DFT results

Compound  Space group  Case  Functional  Remark  Result
LaAgZnAs2  P3m1  Pb substituting for Ag, 1 in 6  GGA-PBEsol  -  mean distance from the doped site to its 4 nearest neighbours 2.867 Å; change in volume per atom 2.864 %
SiC  Imm2  Ga substituting for Si, under -3% of biaxial strain in the (110) plane, 1 in 16  GGA-PBEsol  doubtful  mean distance from the doped site to its 4 nearest neighbours 1.963 Å
diamond cubic silicon  Fd3̄m  substitutional gallium dopant, substitution level 1/32  GGA-PBE  doubtful  mean distance from the doped site to its 4 nearest neighbours 2.406 Å
cuprous oxide (Cu₂O)  P4₂/nnm  fluorine substituting for oxygen, biaxial ε_∥ = +1.2% on (001), 25% F  GGA-PBEsol  -  mean distance from the doped site to its 4 nearest neighbours 2.268 Å
Cd₂SbTaAs₄  Pmm2  selenium substituting for arsenic (next to 2 Cd and 2 Sb), substitution level 1/16  GGA-PBEsol  doubtful: the cells may differ in a second way, such as a distortion that only some of them made, so their differences needn't come from the stated change  mean distance from the doped site to its 4 nearest neighbours 2.855 Å
Ge₂Si₃  C2/m  cobalt substituting for silicon (site 2 of 3), 16.7% Co-doped  r²SCAN  -  mean distance from the doped site to its 4 nearest neighbours 2.355 Å; change in volume per atom -12.18 %
Ge₃Si₁₃  Pm  gallium substituting for silicon (site 7 of 13), 3.85% Ga-doped  GGA-PBE  doubtful  mean distance from the doped site to its 4 nearest neighbours 2.425 Å
lithium phosphate (Li₃PO₄)  P4̄3n  mercury substituting for lithium, substitution level 1/12  GGA-PBEsol  -  mean distance from the doped site to its 4 nearest neighbours 2.507 Å; change in volume per atom 6.814 %
CdZnO2  P3m1  Mg substituting for Zn, 11.1% Mg  r²SCAN  doubtful  mean distance from the doped site to its 4 nearest neighbours 2.007 Å
SnSi7  Cm  Ga substituting for Si (site 1 of 7), 7.14% Ga  GGA-PBEsol  doubtful  mean distance from the doped site to its 4 nearest neighbours 2.457 Å
SnSiO₄  Pc  aluminum substituting for silicon, substitution level 1/4  LDA  -  mean distance from the doped site to its 4 nearest neighbours 1.793 Å; change in volume per atom -1.463 %